Calculated properties

At the DFT-r2SCAN level, Cr$_4$LaN$_4$ (I4/m) shows an unscreened intraband plasma energy of 2.59 eV, a minimum Drude plasma frequency over polarization directions of 0.81 eV, an energy of the lowest plasmon mode of 14.10 eV, an interband absorption onset energy of 0.40 eV, a fraction of incident sunlight absorbed by an opaque specimen of 52 % and a T$_{lum}$ (film thickness 10 nm) of 31 %. At the DFT-r2SCAN level, Y2Au2Al3 (C2/m) shows an unscreened intraband plasma energy of 3.58 eV, a minimum Drude plasma frequency over polarization directions of 2.91 eV, an energy of the lowest plasmon mode of 13.93 eV, a plasmonic FOM (−Re ε/Im ε) at 633 nm of 0.32, a fraction of incident sunlight absorbed by an opaque specimen of 40 % and a T$_{lum}$ (film thickness 10 nm) of 27 %. According to DFT-r2SCAN, Ca$_6$Mg$_7$ (R$\bar{3}$m) has an unscreened intraband plasma energy of 4.26 eV, a minimum Drude plasma frequency over polarization directions of 4.18 eV, an energy of the lowest plasmon mode of 9.67 eV, a plasmonic FOM (−Re ε/Im ε) at 633 nm of 3.0, a fraction of incident sunlight absorbed by an opaque specimen of 18 % and a T$_{lum}$ (film thickness 10 nm) of 56 %. According to DFT-r2SCAN, Al$_6$Ga$_{12}$Ge (R$\bar{3}$) has an unscreened intraband plasma energy of 6.43 eV, an energy of the lowest plasmon mode of 14.20 eV, a plasmonic FOM (−Re ε/Im ε) at 633 nm of 1.4, a fraction of incident sunlight absorbed by an opaque specimen of 16 %, a T$_{lum}$ (film thickness 10 nm) of 13 % and a width of the hyperbolic frequency range of 0.00 eV. According to DFT-r2SCAN, CoNiPd2 (P4/mmm) has an unscreened intraband plasma energy of 6.55 eV, a minimum Drude plasma frequency over polarization directions of 6.27 eV, a plasmonic FOM (−Re ε/Im ε) at 633 nm of 0.57, a fraction of incident sunlight absorbed by an opaque specimen of 30 %, a T$_{lum}$ (film thickness 10 nm) of 20 % and a width of the hyperbolic frequency range of 0.00 eV. At the DFT-r2SCAN level, BaIn$_5$Pt (P4/mmm) shows an unscreened intraband plasma energy of 5.19 eV, a minimum Drude plasma frequency over polarization directions of 4.57 eV, an energy of the lowest plasmon mode of 11.39 eV, a plasmonic FOM (−Re ε/Im ε) at 633 nm of 0.75, a fraction of incident sunlight absorbed by an opaque specimen of 32 % and a T$_{lum}$ (film thickness 10 nm) of 24 %. According to DFT-r2SCAN, Au$_5$Ca$_2$Ga$_3$ (P$\bar{4}$m2) has an unscreened intraband plasma energy of 5.02 eV, a minimum Drude plasma frequency over polarization directions of 3.35 eV, an energy of the lowest plasmon mode of 9.71 eV, a plasmonic FOM (−Re ε/Im ε) at 633 nm of 0.50, a fraction of incident sunlight absorbed by an opaque specimen of 33 % and a T$_{lum}$ (film thickness 10 nm) of 28 %. At the DFT-r2SCAN level, InMgSrZn$_2$ (Imm2) shows an unscreened intraband plasma energy of 5.76 eV, a minimum Drude plasma frequency over polarization directions of 5.06 eV, an energy of the lowest plasmon mode of 11.00 eV, a plasmonic FOM (−Re ε/Im ε) at 633 nm of 0.20, a fraction of incident sunlight absorbed by an opaque specimen of 34 % and a T$_{lum}$ (film thickness 10 nm) of 25 %. At the DFT-r2SCAN level, Ba$_{10}$Ge$_7$O$_3$ (P$\bar{6}$m2) shows an unscreened intraband plasma energy of 0.86 eV, a minimum Drude plasma frequency over polarization directions of 0.66 eV, an energy of the lowest plasmon mode of 9.02 eV, a fraction of incident sunlight absorbed by an opaque specimen of 67 %, a T$_{lum}$ (film thickness 10 nm) of 45 % and a width of the hyperbolic frequency range of 0.17 eV. At the DFT-r2SCAN level, Ca4PtGe3 (Pmm2) shows an unscreened intraband plasma energy of 3.02 eV, a minimum Drude plasma frequency over polarization directions of 1.51 eV, an energy of the lowest plasmon mode of 12.66 eV, a fraction of incident sunlight absorbed by an opaque specimen of 56 %, a T$_{lum}$ (film thickness 10 nm) of 35 % and a width of the hyperbolic frequency range of 0.25 eV. According to DFT-r2SCAN, Ir$_4$YZr (F$\bar{4}$3m) has an unscreened intraband plasma energy of 3.64 eV, an energy of the lowest plasmon mode of 7.98 eV, a plasmonic FOM (−Re ε/Im ε) at 633 nm of 0.00, a fraction of incident sunlight absorbed by an opaque specimen of 34 %, a T$_{lum}$ (film thickness 10 nm) of 9 % and an average interband ε₂ between 800 and 2500 nm of 53. According to DFT-r2SCAN, CoGa$_5$Sc (P4/mmm) has an unscreened intraband plasma energy of 4.74 eV, a minimum Drude plasma frequency over polarization directions of 3.70 eV, an energy of the lowest plasmon mode of 15.03 eV, a fraction of incident sunlight absorbed by an opaque specimen of 43 %, a T$_{lum}$ (film thickness 10 nm) of 16 % and a width of the hyperbolic frequency range of 0.00 eV. At the DFT-r2SCAN level, CaMg$_5$Pd$_2$ (Immm) shows an unscreened intraband plasma energy of 5.80 eV, a minimum Drude plasma frequency over polarization directions of 5.53 eV, an energy of the lowest plasmon mode of 9.61 eV, a plasmonic FOM (−Re ε/Im ε) at 633 nm of 2.1, a fraction of incident sunlight absorbed by an opaque specimen of 19 % and a T$_{lum}$ (film thickness 10 nm) of 43 %. According to DFT-r2SCAN, AgBaZn (P6$_3$/mmc) has an unscreened intraband plasma energy of 4.78 eV, a minimum Drude plasma frequency over polarization directions of 4.01 eV, an energy of the lowest plasmon mode of 7.45 eV, a plasmonic FOM (−Re ε/Im ε) at 633 nm of 1.2, a fraction of incident sunlight absorbed by an opaque specimen of 31 % and a T$_{lum}$ (film thickness 10 nm) of 44 %. At the DFT-r2SCAN level, AuRh$_2$Sn$_2$ (P4/mbm) shows an unscreened intraband plasma energy of 4.37 eV, an energy of the lowest plasmon mode of 12.15 eV, a fraction of incident sunlight absorbed by an opaque specimen of 49 %, a T$_{lum}$ (film thickness 10 nm) of 26 %, a width of the hyperbolic frequency range of 0.00 eV and an average interband ε₂ between 800 and 2500 nm of 21. According to DFT-r2SCAN, Ti$_2$Zr (Cmcm) has an unscreened intraband plasma energy of 3.44 eV, a minimum Drude plasma frequency over polarization directions of 2.42 eV, an energy of the lowest plasmon mode of 9.38 eV, a plasmonic FOM (−Re ε/Im ε) at 633 nm of 0.12, a fraction of incident sunlight absorbed by an opaque specimen of 38 % and a T$_{lum}$ (film thickness 10 nm) of 17 %. According to DFT-r2SCAN, La3Ge4 (Cmcm) has an unscreened intraband plasma energy of 2.21 eV, a minimum Drude plasma frequency over polarization directions of 1.65 eV, an energy of the lowest plasmon mode of 13.74 eV, a fraction of incident sunlight absorbed by an opaque specimen of 47 %, a T$_{lum}$ (film thickness 10 nm) of 20 % and a width of the hyperbolic frequency range of 0.00 eV. According to DFT-r2SCAN, MoTaTi$_2$ (F$\bar{4}$3m) has an unscreened intraband plasma energy of 6.16 eV, an energy of the lowest plasmon mode of 10.16 eV, a plasmonic FOM (−Re ε/Im ε) at 633 nm of 0.04, a fraction of incident sunlight absorbed by an opaque specimen of 40 %, a T$_{lum}$ (film thickness 10 nm) of 24 % and an average interband ε₂ between 800 and 2500 nm of 29. At the DFT-r2SCAN level, AlCa$_8$Sn$_2$ (Immm) shows an unscreened intraband plasma energy of 2.41 eV, a minimum Drude plasma frequency over polarization directions of 1.58 eV, an energy of the lowest plasmon mode of 10.89 eV, a fraction of incident sunlight absorbed by an opaque specimen of 51 %, a T$_{lum}$ (film thickness 10 nm) of 27 % and a width of the hyperbolic frequency range of 0.00 eV. At the DFT-r2SCAN level, Nb2Ru4Zn3 (P-3m1) shows an unscreened intraband plasma energy of 2.65 eV, a minimum Drude plasma frequency over polarization directions of 2.12 eV, an energy of the lowest plasmon mode of 15.28 eV, a fraction of incident sunlight absorbed by an opaque specimen of 41 %, a T$_{lum}$ (film thickness 10 nm) of 11 % and a width of the hyperbolic frequency range of 0.00 eV. According to DFT-r2SCAN, YScPtAu (P4mm) has an unscreened intraband plasma energy of 5.98 eV, a minimum Drude plasma frequency over polarization directions of 5.56 eV, an energy of the lowest plasmon mode of 11.67 eV, a plasmonic FOM (−Re ε/Im ε) at 633 nm of 0.57, a fraction of incident sunlight absorbed by an opaque specimen of 39 % and a T$_{lum}$ (film thickness 10 nm) of 53 %. At the DFT-r2SCAN level, C$_3$Hf$_8$N$_3$Zn$_2$ (P$\bar{3}$m1) shows an unscreened intraband plasma energy of 3.27 eV, a minimum Drude plasma frequency over polarization directions of 1.17 eV, an energy of the lowest plasmon mode of 17.63 eV, a plasmonic FOM (−Re ε/Im ε) at 633 nm of 0.17, a fraction of incident sunlight absorbed by an opaque specimen of 44 % and a T$_{lum}$ (film thickness 10 nm) of 31 %. According to DFT-r2SCAN, LaMg$_9$Zn$_2$ (I4$_1$/amd) has an unscreened intraband plasma energy of 3.02 eV, a minimum Drude plasma frequency over polarization directions of 2.88 eV, an energy of the lowest plasmon mode of 10.95 eV, a plasmonic FOM (−Re ε/Im ε) at 633 nm of 0.91, a fraction of incident sunlight absorbed by an opaque specimen of 26 % and a T$_{lum}$ (film thickness 10 nm) of 20 %. At the DFT-r2SCAN level, BaNi$_2$P$_2$Y (P$\bar{3}$m1) shows an unscreened intraband plasma energy of 3.74 eV, a minimum Drude plasma frequency over polarization directions of 1.55 eV, an energy of the lowest plasmon mode of 12.96 eV, a plasmonic FOM (−Re ε/Im ε) at 633 nm of 0.11, a fraction of incident sunlight absorbed by an opaque specimen of 51 % and a T$_{lum}$ (film thickness 10 nm) of 49 %. At the DFT-r2SCAN level, AuPdZr$_2$ (P4/mmm) shows an unscreened intraband plasma energy of 6.58 eV, a minimum Drude plasma frequency over polarization directions of 6.38 eV, an energy of the lowest plasmon mode of 12.54 eV, a plasmonic FOM (−Re ε/Im ε) at 633 nm of 1.4, a fraction of incident sunlight absorbed by an opaque specimen of 30 % and a T$_{lum}$ (film thickness 10 nm) of 45 %. At the r2SCAN+rVV10 level, GeLa$_2$P (Cmcm) shows an unscreened intraband plasma energy of 2.26 eV, a minimum Drude plasma frequency over polarization directions of 1.72 eV, an energy of the lowest plasmon mode of 13.13 eV, a fraction of incident sunlight absorbed by an opaque specimen of 60 %, a T$_{lum}$ (film thickness 10 nm) of 37 % and a width of the hyperbolic frequency range of 0.00 eV. At the DFT-r2SCAN level, DyIrSi$_3$ (I4mm) shows an unscreened intraband plasma energy of 4.23 eV, a minimum Drude plasma frequency over polarization directions of 4.15 eV, an energy of the lowest plasmon mode of 18.73 eV, a fraction of incident sunlight absorbed by an opaque specimen of 44 %, a T$_{lum}$ (film thickness 10 nm) of 21 % and a width of the hyperbolic frequency range of 0.00 eV. At the DFT-r2SCAN level, Co$_3$NiPt$_4$ (I4/mmm) shows an unscreened intraband plasma energy of 6.34 eV, a minimum Drude plasma frequency over polarization directions of 5.64 eV, an energy of the lowest plasmon mode of 22.68 eV, a plasmonic FOM (−Re ε/Im ε) at 633 nm of 0.25, a fraction of incident sunlight absorbed by an opaque specimen of 32 % and a T$_{lum}$ (film thickness 10 nm) of 15 %. At the DFT-r2SCAN level, ZrAu9 (C2/m) shows an unscreened intraband plasma energy of 4.41 eV, a minimum Drude plasma frequency over polarization directions of 3.97 eV, a plasmonic FOM (−Re ε/Im ε) at 633 nm of 0.29, a fraction of incident sunlight absorbed by an opaque specimen of 37 %, a T$_{lum}$ (film thickness 10 nm) of 22 % and a width of the hyperbolic frequency range of 0.00 eV. According to DFT-r2SCAN, GeHoPd$_2$ (Pnma) has an unscreened intraband plasma energy of 2.40 eV, a minimum Drude plasma frequency over polarization directions of 2.01 eV, an energy of the lowest plasmon mode of 13.48 eV, a fraction of incident sunlight absorbed by an opaque specimen of 46 %, a T$_{lum}$ (film thickness 10 nm) of 23 % and a width of the hyperbolic frequency range of 0.00 eV. At the DFT-r2SCAN level, CuAuGe (P4/nmm) shows an unscreened intraband plasma energy of 8.04 eV, a minimum Drude plasma frequency over polarization directions of 7.43 eV, an energy of the lowest plasmon mode of 14.24 eV, a plasmonic FOM (−Re ε/Im ε) at 633 nm of 0.52, a fraction of incident sunlight absorbed by an opaque specimen of 24 % and a T$_{lum}$ (film thickness 10 nm) of 17 %. At the DFT-r2SCAN level, CuGa$_6$Ru$_5$ (Immm) shows an unscreened intraband plasma energy of 4.05 eV, a minimum Drude plasma frequency over polarization directions of 3.16 eV, an energy of the lowest plasmon mode of 19.73 eV, a fraction of incident sunlight absorbed by an opaque specimen of 46 %, a T$_{lum}$ (film thickness 10 nm) of 28 % and a width of the hyperbolic frequency range of 0.00 eV.